Simulation summary

| Crystal | Space group | Case | Method | Remark | Magnetic moment [μB/atom] |
|---|---|---|---|---|---|
| (100)-oriented AgTbTe2 surface | #113 | 3.5 Å slab | PBEsol | not the ground state | 1.47 |
| Ni4Co | #87 | - | PBEsol+SOC | - | 0.83 |
| CrGeO4 | I41md | (110) surface, 6.6 Å film | PBEsol | - | 0.33 |
| (11-20)-oriented NiPt2Co surface | #166 | 8.0 Å slab | HISS | - | 1.00 |
| Cr4SnS8 | F-43m | - | HSEsol | - | 0.92 |
| U2SbN2 | #164 | - | r²SCAN | - | 0.64 |
| (001)-oriented Ni2Pt4Fe3 surface | #12 | 7.6 Å slab | HSE12s | - | 1.59 |
| Cu2UP2 | #164 | - | PBEsol+D3(BJ)-ATM | - | 0.40 |